Benchmark for ZrMo2O8 (C2/m)

Bulk modulus: calculated: r2SCAN+rVV10 31 GPa | lab: 19.1 GPa (δ)